| Compound | Space group | Theory | Result |
|---|---|---|---|
| orthorhombic Al2Zr5Te2 | Cmce, No. 64 | r²SCAN | average partial charge on zirconium by Bader partitioning 1.08 e; average partial charge on aluminum by Bader partitioning -1.26 e; average partial charge on tellurium by Bader partitioning -1.44 e |
| orthorhombic AlZr4C2 | Cmcm, No. 63 | r²SCAN | density of electronic states at εF 0.45 per eV per atom |
| hexagonal Bi3Y10Sb3 | P-62m, No. 189 | r2SCAN+rVV10 | magnetic polarization J 0.067 T; DOS spin polarization at EF -14 % |
| monoclinic Pd3Sr2Ba3 | Cm, No. 8 | r²SCAN | density of electronic states at εF 0.61 per eV per atom |
| V2O3(OH) | Pm | r2SCAN+U | electron effective mass 1.70 m_e |
| Zr4Sb2AsP | P-3m1 | r²SCAN | elastic stiffness C11 173 GPa; elastic stiffness C12 76.3 GPa; elastic stiffness C13 90.0 GPa; elastic stiffness C33 196 GPa; elastic stiffness C44 109 GPa; elastic stiffness C14 -3.5 GPa |
| monoclinic CaAg2Na2Cl6 | C2/m, No. 12 | r2SCAN with spin–orbit coupling | spin-splitting energy ΔE (VB) 0.00 meV; valence-band spin-splitting strength αv 0.00 eV Å; energy separation of the spin-split conduction bands 0.00 meV; linear spin-splitting coefficient of the conduction band 0.00 eV Å |
| hexagonal Ni2LaGe | P6_3/mmc, No. 194 | r²SCAN | density of electronic states at εF 0.63 per eV per atom |